crystal; symmetry; method; distance to the next valence band [eV]
BiAg3Y2S6; C2/m; r2SCAN; 0.48
NaAlH3BP2O10; C2/c; r2SCAN; 0.00
GaNaGe; P6_3/mmc; r2SCAN; 0.00
CaBr4; P-1; r2SCAN+rVV10; 0.17
CdUTiO6; P-31c; r2SCAN; 0.00
C10H18N2O7; Pc; r2SCAN+rVV10; 0.00
AlGaK2Te4; I-4; r2SCAN+rVV10; 0.74
SrNa2Br4; Imma; r2SCAN+rVV10; 0.00
W3TiTl2O12; C2; r2SCAN; 0.02
SnInCsI4; I4mm; r2SCAN+rVV10; 1.60
MgBa3Sb2O9; P-3m1; r2SCAN; 0.00
SrSiTeO6; P-31c; r2SCAN; 0.00
C9H9Br2CuN2; C2/m; r2SCAN+rVV10; 0.00
PHSF2; P2_1/c; r2SCAN+rVV10; 0.00
LaAlB2O6; R-3; r2SCAN; 0.06
Y2CuInS4; Cmcm; r2SCAN; 0.09
Y3SmLi4S8; R-3m; r2SCAN; 0.09
ZrRb2As2; Ibam; r2SCAN+rVV10; 0.59
GaPO4; Cc; r2SCAN; 0.00
RbK4I5; I4/mmm; r2SCAN+rVV10; 0.00
NbYSr2O6; Fm-3m; r2SCAN; 0.00
KBeF3; P212121; r2SCAN; 0.00
RbLuGeS3; P21/m; r2SCAN+rVV10; 0.74
Y2CaO4; Cmcm; r2SCAN; 0.06